DFT results

At the DFT-r2SCAN level, TaVO5 (I4mm) shows a formation energy of -2.60 eV per atom. At the WC level, Zr2TiSnTe8 (P2/m) shows a formation energy of -0.63 eV per atom. At the DFT-PBE level, ZrPd4AuZn2 (R-3m) shows a formation energy of -0.50 eV per atom. Experiment gives PdTe2 (P-3m1) a formation enthalpy of -75.75 kJ/mol (298.15 K, solution calorimetry). According to rev-vdW-DF2, CdI2-type palladium ditelluride has a formation energy of -0.33 eV per atom. According to optB88-vdW, TaW2MoSe8 (Pmm2) has a formation energy of -0.63 eV per atom. According to SevenNet-l3i5 (machine-learned potential), ScAlO3 (scandium aluminate) (Cm) has a formation energy of -3.15 eV per atom. According to DFT (LDA), Ti2Co2GeSi (Pmn21) (remark: doubtful: it includes the strain energy of another functional's geometry) has a formation energy of -0.79 eV per atom. At the SevenNet-l3i5 (machine-learned potential) level, GaAlN2 (Cm) (Cm order with 56% unlike pairs) shows a formation energy of -0.98 eV per atom. At the DFT-r2SCAN level, TiHfNb3Ru5 (Pm) shows a formation energy of -0.49 eV per atom. According to DFT-PBEsol, Y2AsPO8 (I-4m2) has a formation energy of -2.81 eV per atom. According to PET-MAD-S 1.6 (machine-learned potential), Cs2SnGeBr6 (P4/mmm) has a formation energy of -1.41 eV per atom. At the DFT-PBEsol level, LuGa2AlO6 (Cm) shows a formation energy of -2.66 eV per atom.